transition state for conversion of WH₂(O)Cl₂ and H₂ into WH₃(O)Cl and HCl by homogeneous vapor-phase protonolysis, singlet path by ωB97X-V -> W-Cl distance (breaking bond) 2.63 Å, W-Cl Mayer bond order (breaking bond) 0.50, H-H distance (breaking bond) 1.12 Å, H-H Mayer bond order (breaking bond) 0.27, W-H distance (forming bond) 1.79 Å, W-H Mayer bond order (forming bond) 0.62
precursor complex in the gas-phase ligand metathesis of WCl₅ with Al(C₂H₅)₃ giving W(C₂H₅)Cl₄ and Al(C₂H₅)₂Cl, doublet by ωB97X-D3(BJ) -> W-Cl distance (bond that the reaction breaks) 2.38 Å, W-Cl Mayer bond order (bond that the reaction breaks) 0.80, Al-C distance (bond that the reaction breaks) 1.98 Å, Al-C Mayer bond order (bond that the reaction breaks) 0.96, W-C distance (bond that the reaction forms) 3.68 Å, W-C Mayer bond order (bond that the reaction forms) 0.03